Calculated properties

Q: What does SCAN give for ordered Na0.5Li0.5TaO3 [R3, rhombohedral] (remark: doubtful: it includes the strain energy of another functional's geometry)?
A: The excess enthalpy over a mechanical mixture of R3c LiTaO3 and R3c NaTaO3 is 17.4 meV per atom.